Q: What does hybrid DFT (HSE06) give for LaZnSbS (R-3m)?
A: The computed E_gap is 0.29 eV.

Task: estimate the MACE-MPA-0 (machine-learned potential) result for tetragonal YSb2O4Cl (P4/mmm, No. 123).
Answer: G_VRH 38.77 GPa, Young's modulus (Voigt–Reuss–Hill average) 100.4 GPa, single-crystal elastic constant C11 182.3 GPa, single-crystal elastic constant C12 98.90 GPa, single-crystal elastic constant C13 36.30 GPa and single-crystal elastic constant C33 94.91 GPa

Task: estimate the DFT (PBEsol) result for orthorhombic HfMoTa2Si4 (Pmmm, No. 47).
Answer: density of states within about 0.2 eV of the Fermi energy 0.472 states/eV per atom

Task: estimate the PET-MAD-S 1.6 (machine-learned potential) result for In3S4 (Cmmm) (-1% uniaxial strain along [010]).
Answer: elastic strain energy 0.773 meV atom⁻¹ and uniaxial stress (+ tensile, − compressive) -1.104 GPa

Q: What does DFT-LDA give for rhombohedral GePb10C3 (R3m, No. 160)?
A: The density of states within about 0.4 eV of the Fermi energy is 0.477 states/eV per atom.

Task: estimate the B1WC result for triclinic ZnPb4S4Se (P1, No. 1).
Answer: computed E_gap 1.62 eV

Q: What does revPBE0 give for rhombohedral Al4B3Sb3As4 (R3m, No. 160)?
A: The computed smallest valence-to-conduction band gap at the same k-point is 0.489 eV.

Task: estimate the DFT (PBEsol) result for hexagonal La2O3 (P-3m1) (-1% uniaxial strain along [11-20]).
Answer: elastic strain energy 0.495 meV atom⁻¹ and uniaxial stress (+ tensile, − compressive) -0.956 GPa

Task: estimate the PET-OMat-S (machine-learned potential) result for orthorhombic FeCoNi2 (Imm2, No. 44).
Answer: bulk modulus K 153 GPa

Q: What does HISS give for hexagonal AgCu5 (P-62m, No. 189) (remark: without LO-TO splitting)?
A: The highest-frequency Γ mode without LO–TO splitting is 211 cm^-1.

Task: estimate the DFT (r2SCAN) result for tetragonal Rh3Ni3Ag2Al8 (P4/mmm, No. 123) (on the lattice of Rh3Ni3Cu2Al8).
Answer: average nearest-neighbor distance 2.529 Å and mean distance d_avg of the 8 nearest atoms from the Ag site 2.561 Å

Task: estimate the hybrid DFT (HSE06) result for monoclinic SnPb2STe2 (C2/c, No. 15).
Answer: formation energy from the elements -0.39 eV per atom